Calculated properties

Formula	Space group	Method	Volume [Å³ per atom]
tetragonal WCuNi2	I-4m2	PET-OMat-S (machine-learned potential)	12.2